Simulation summary

We ran PET-OMat-S (machine-learned potential) on a neutral Al vacancy in RuAl (R-3m) (under -1.5% of biaxial strain in the (111) plane, 32-atom cell, Ru-rich) and found that its formation energy is 2.51 eV.

We ran rev-vdW-DF2 on a neutral W vacancy in 2H-WS2 (P63/mmc) (24-atom cell, W-rich) and found that its formation energy is 6.22 eV.

We ran DFT-LDA on a neutral vacant sulfur site (Va(S)) in trigonal HfSnSSe3 (P3m1) (24 atoms per supercell, pure elements as reference) (remark: doubtful: it includes the strain energy of another functional's geometry) and found that its formation energy is 4.57 eV.

We ran DFT (PBE) on a neutral vacant sulfur site (Va(S)) in monoclinic BaS2 (C2/c) (24-atom simulation cell, S-rich chemical potentials) and found that its formation energy is 0.77 eV.

We ran DFT (PBEsol) on a neutral vacant beryllium site (Va(Be)) (12-fold site) in monoclinic Be12Ti (C2/m) (26-atom simulation cell, Be-rich chemical potentials) (remark: doubtful: it includes the strain energy of another functional's geometry) and found that its formation energy is 1.74 eV.

We ran r2SCAN meta-GGA on a neutral vacant tin site (Va(Sn)) in tetragonal Hf2SnSiO8 (I-4m2) (48 atoms per supercell, pure elements as reference) (remark: doubtful) and found that its formation energy is 10.12 eV.

When a neutral vacant cesium site (Va(Cs)) (6-fold site) in cubic Cs3AlF6 (40 atoms per supercell, pure elements as reference) is calculated with DFT (PBE) (remark: doubtful: it includes the strain energy of another functional's geometry), the formation energy is 5.29 eV.

When a neutral vacant cadmium site (Va(Cd)) in trigonal CdZnSeTe (P3m1) (36 atoms per supercell, pure elements as reference) is calculated with DFT (PBE) (remark: doubtful), the formation energy is 2.76 eV.